Computed values

Compound; Symmetry; Case; Theory; Remark; Result; observed
B2Al3P4As; R3m, No. 160; -; DFT-r2SCAN; -; direction-averaged hole mass mh (harmonic mean) 0.363 m_e; -
AsF5; P6_3/mmc, No. 194; -; DFT-r2SCAN; doubtful; direction-averaged hole mass mh (harmonic mean) 8.247 m_e; -
K2PbSnI6; P4/mmm, No. 123; -; DFT-PBE; -; direction-averaged hole mass mh (harmonic mean) 0.090 m_e; -
YAlO3; Imma, No. 74; +1.5% [001] uniaxial strain, lateral dimensions fixed; DFT-PBEsol; -; "direction-averaged hole mass mh (harmonic mean) 0.964 m_e; strain energy Es 2.841 meV atom⁻¹; uniaxial tensile stress (negative in compression) 6.420 GPa"; -
ScSbO3; R-3; -; DFT-r2SCAN; -; direction-averaged hole mass mh (harmonic mean) 2.189 m_e; -
Mg6ZnSe7; R-3m, No. 166; -; mBJ; -; direction-averaged hole mass mh (harmonic mean) 0.729 m_e; -
ordered Si2.5Ge0.5N4; Pm, No. 6; ε_biax = -3% in the (001) plane; DFT (LDA); -; direction-averaged hole mass mh (harmonic mean) 1.253 m_e; -
LaYO3; P3m1, No. 156; -; r²SCAN+rVV10; doubtful; direction-averaged hole mass mh (harmonic mean) 1.201 m_e; -
HfGeO4; Cmmm; -; DFT-PBEsol; -; "direction-averaged hole mass mh (harmonic mean) 1.632 m_e; Hill shear modulus 115.8 GPa; Young's modulus (Voigt–Reuss–Hill average) 297.1 GPa; νH 0.283; polycrystalline longitudinal sound velocity 6.921 km s⁻¹"; -
Tl6NbAsSe8; P-43m, No. 215; -; GLLB-SC; -; direction-averaged hole mass mh (harmonic mean) 1.198 m_e; -
CaCdZn2O4; Amm2, No. 38; ε_biax = +3% in the (010) plane; vdW-DF-C09; -; "direction-averaged hole mass mh (harmonic mean) 0.528 m_e; strain energy Es 13.82 meV atom⁻¹; mean in-plane stress σ∥ (positive = tensile) 5.080 GPa"; -
Al3InP4; P-43m; +1% biaxial strain in the (001) plane; GLLB-SC; -; direction-averaged hole mass mh (harmonic mean) 0.386 m_e; -
TaVO5; Pm, No. 6; at p = 9 GPa; DFT (LDA); -; direction-averaged hole mass mh (harmonic mean) 1.747 m_e; -
InP; -; ε_[110] = -0.75%, uniaxial; GLLB-SC; -; direction-averaged hole mass mh (harmonic mean) 0.175 m_e; unstrained InP (F-43m): hole mass = 0.4 m_e (298 K)
Cs2LiSbI6; Fm-3m, No. 225; ε_biax = +1.5% in the (001) plane; PBE+D4; doubtful; direction-averaged hole mass mh (harmonic mean) 0.871 m_e; -
h-BN; P6_3/mmc, No. 194; (0001)-plane biaxial strain: -4.5%, cell clamped out of plane; PBE+rVV10L; doubtful; direction-averaged hole mass mh (harmonic mean) 0.865 m_e; -
ordered W0.25Mo0.75S1.5Se0.5; Cm, No. 8; at p = 3 GPa; GFN1-xTB (tight binding); doubtful: it relaxed to a cell whose proportions differ from the given one's by over 8%; direction-averaged hole mass mh (harmonic mean) 0.774 m_e; -
CuInBr4; C2/m, No. 12; at p = 2 GPa; GLLB-SC; doubtful; direction-averaged hole mass mh (harmonic mean) 1.395 m_e; -
AgAlSSe; Cc, No. 9; ε_biax = +0.75% in the (010) plane; PBEsol+D3(BJ); -; direction-averaged hole mass mh (harmonic mean) 0.497 m_e; -
AgCu7O4; C2/m, No. 12; ε_biax = +1.5% in the (001) plane; DFT-PBEsol; -; "direction-averaged hole mass mh (harmonic mean) 0.713 m_e; strain energy Es 0.736 meV atom⁻¹; mean in-plane stress σ∥ (positive = tensile) 0.635 GPa"; -
GaAlO3; R-3c, No. 167; with the lattice vectors of InAlO3; PBE+D3; -; direction-averaged hole mass mh (harmonic mean) 0.619 m_e; -
Sr3SeTe2; P-6m2, No. 187; with the lattice vectors of Ca3SeTe2; DFT-r2SCAN; -; direction-averaged hole mass mh (harmonic mean) 0.508 m_e; -
ordered Ga0.25Al0.75N; P3m1, No. 156; -; DFT-PBEsol; -; direction-averaged hole mass mh (harmonic mean) 0.710 m_e; -
PbBi2SnO6; R3, No. 146; (10-10)-plane biaxial strain: +2%, cell clamped out of plane; RPBE; -; direction-averaged hole mass mh (harmonic mean) 1.365 m_e; -